* Zr3S2Se4 (space group R3), at 1.5 gigapascals: r2SCAN+D3(BJ) minimum optical phonon frequency ω_min at the Γ point (imaginary modes negative) 68.69 cm-1
* ordered Sr2AsCl0.5Br0.5 (space group P2/m), (100) plane strained biaxially by +2%, remaining dimensions unchanged: r2SCAN meta-GGA minimum optical phonon frequency ω_min at the Γ point (imaginary modes negative) 46.11 cm-1, mean high-frequency relative permittivity 4.949, static refractive index n(0) averaged over directions 2.225
* InSbGeTe4 (space group R3m), ε_biax = +2% in the (0001) plane: rVV10 minimum optical phonon frequency ω_min at the Γ point (imaginary modes negative) -35.17 cm-1
* Ti3Co2Ir3 (space group P-62m): r2SCAN meta-GGA minimum optical phonon frequency ω_min at the Γ point (imaginary modes negative) 86.20 cm-1